We ran r2SCAN meta-GGA on tetragonal silver indium sulfide (space group I4/mcm) and found that its min. optical phonon freq. at Γ (imag. as negative) is -63.30 1/cm.